Computed values

crystal  symmetry  system  functional  remark  result
cubic Ge2 Si1  Fm-3m  -  MACE-MPA-0 (machine-learned potential)  without LO-TO splitting  maximum zone-center phonon frequency (no LO-TO splitting) 170 cm⁻¹
rhombohedral ordered PbS0.25Se0.5Te0.25  R3m  under 6 GPa pressure  HSE  -  change in cell volume -9.297 %
hexagonal B8 Mg1 Ta3  P6/mmm  -  r2SCAN-L  -  E_form -0.54 eV atom⁻¹
orthorhombic ordered Ba0.5Sr0.5ZrO3  Imm2  in the BaSrPb2O6 lattice  r²SCAN  -  frequency of the lowest Γ-point optical mode (negative values denote imaginary frequencies) -34.65 cm⁻¹
PbCd5Te5S  R3  -  GGA-PBEsol  -  θ_D from elastic constants 130.5 K
rhombohedral Pt1 Se1 Sr2  R-3m  -  GGA-PBEsol  doubtful: two programs disagree under PBEsol  E_form -1.25 eV atom⁻¹
cubic Co1 Pt1 Zn1 Zr1  F-43m  in the ZrCoNiZn lattice  r²SCAN  -  frequency of the lowest Γ-point optical mode (negative values denote imaginary frequencies) 183.9 cm⁻¹
trigonal ordered TiS0.4Se1.2Te0.4  P3m1  (0001) plane strained biaxially by -1%  rVV10  -  D(E) averaged from about 0.4 eV below to about 0.4 eV above E_F 0.470 states/eV per atom; elastic strain energy 1.769 meV atom⁻¹; mean in-plane stress (negative in compression) -1.241 GPa
orthorhombic Co1 Cu1 Ni1 Sn1  Pmmm  -  LDA  -  D(E) averaged from about 0.4 eV below to about 0.4 eV above E_F 0.873 states/eV per atom; Γ-point frequency of the computational cell's topmost phonon branch 277.3 cm⁻¹
trigonal Mg1 Pd3 Pt2  P-3m1  -  EAM (force field)  -  atomic volume 16.0 Å³/atom
cubic Co1 Fe1 Ga1 V1  F-43m  (001) plane strained biaxially by -0.8%  r²SCAN  -  frequency of the lowest Γ-point optical mode (negative values denote imaginary frequencies) 211.6 cm⁻¹
tetragonal Mo1 Sn1 W1  I4/mmm  (001) plane strained biaxially by +0.5%  vdW-DF3-opt2  -  D(E) averaged from about 0.2 eV below to about 0.2 eV above E_F 0.358 states/eV per atom
InAl4As4Sb  R3m  -  r2SCANh  -  atomic volume 25.0 Å³/atom
SrAsH  P21/m  +1.6% biaxial strain in the (010) plane  DD-RSH-CAM  -  calculated direct gap E_g,dir 1.664 eV
orthorhombic Ba2 Cd1 O3  Immm  -  AM05  doubtful: it includes the strain energy of another functional's geometry  E_form -1.93 eV atom⁻¹
WTi2S5Te  P3m1  on the lattice of WMo2S5Te  r2SCAN+D3(BJ)  -  calculated bandgap energy 0.00 eV
hexagonal Co3 N1  P6_322  under uniaxial strain of +1.5% in the [0001] direction  HSE  doubtful: the cell isn't fully relaxed  calculated bandgap energy 0.00 eV
monoclinic Ag1 Al2 Li1 Se3 Te1  Cm  -  HSE  -  Γ-point frequency of the computational cell's topmost phonon branch 401.1 cm⁻¹; enthalpy of mixing ΔH_mix from the I-42m end members LiAgAl2Se4 and LiAgAl2Te4 9.644 meV atom⁻¹
triclinic Al1 P1 S2 Se2  P1  -  GGA-PBEsol  without LO-TO splitting  maximum zone-center phonon frequency (no LO-TO splitting) 515 cm⁻¹
rhombohedral ordered In0.8Al0.2Sb  R3m  -  GGA-PBEsol  -  frequency of the lowest Γ-point optical mode (negative values denote imaginary frequencies) 25.15 cm⁻¹
rhombohedral Al2 As3 In3 N2  R3m  in the In3Al2N2P3 lattice  HSE  -  D(E) averaged from about 0.2 eV below to about 0.2 eV above E_F 0.053 states/eV per atom
Si3CSn2  Imm2  +1.5% biaxial strain in the (100) plane  PET-OMAD-S (machine-learned potential)  -  frequency of the lowest Γ-point optical mode (negative values denote imaginary frequencies) 46.95 cm⁻¹
tetragonal Co4 Ni1 Pd1 Y6  I4/mmm  under uniaxial strain of -1.2% in the [100] direction  GGA-PBEsol  -  frequency of the lowest Γ-point optical mode (negative values denote imaginary frequencies) 64.53 cm⁻¹
trigonal Si7 Sn5  P3m1  -  GFN1-xTB (tight binding)  -  atomic volume 26.0 Å³/atom
monoclinic As1 Cu2 P1 Pt2 S4  Cm  -  PET-MAD-S 1.6 (machine-learned potential)  -  G_Hill 40.20 GPa; VRH Young's modulus 107.3 GPa; Γ-point frequency of the computational cell's topmost phonon branch 420.3 cm⁻¹; enthalpy of mixing ΔH_mix from the Cmc21 end members PtCuPS2 and PtCuAsS2 3.387 meV atom⁻¹; Voigt-Reuss-Hill Poisson ratio ν_VRH 0.335; aggregate compressional wave velocity V_P 4.719 km/s
MgLa2VO6  R-3  -  PBEsol+SOC  -  total magnetic moment per atom 0.10 μB per atom
tetragonal Ba1 Si1 Zn3  I4mm  -  GGA-PBEsol  -  E_form -0.27 eV atom⁻¹
monoclinic Ag1 Te2  C2/c  -  GGA-PBEsol  -  mean nearest-neighbour distance of Te 2.917 Å
orthorhombic Au3 Ca6 Pd1 Sb2  Immm  -  r²SCAN  -  mass per unit volume 6.461 g cm⁻³; mean nearest-neighbour distance 3.080 Å; length of lattice vector a 5.114 Å; lattice parameter b 7.413 Å; c 16.02 Å; avg. distance from Pd to its 8 NNs 3.147 Å
monoclinic ordered AlSI0.5Br0.5  Cm  shear strain of +2.4% between the [010] and [100] directions  r2SCAN+D3(BJ)  -  frequency of the lowest Γ-point optical mode (negative values denote imaginary frequencies) 38.83 cm⁻¹
orthorhombic Al5 Ta1 Ti2  Pmmm  -  HSE12s  -  frequency of the lowest Γ-point optical mode (negative values denote imaginary frequencies) 148.6 cm⁻¹
rhombohedral Ir1 K1 S2  R3m  under uniaxial strain of +3% in the [0001] direction  r²SCAN  -  elastic strain energy 4.833 meV atom⁻¹; stress along the uniaxial loading direction (positive for tension) 2.533 GPa